gallium aluminum nitride GaAl7N8 (Cm), titanium at an interstitial site (Ti_i), chemically ordered alloy
functional: r²SCAN
d_NN(Ti–N) at q = +4: 1.81 Å
d_NN(Ti–N) at q = +3: 1.84 Å
d_NN(Ti–N) at q = +2: 2.02 Å
d_NN(Ti–Ga) at q = 0: 2.22 Å
d_NN(Ti–N) at q = -1: 2.03 Å
d_NN(Ti–Ga) at q = -2: 2.04 Å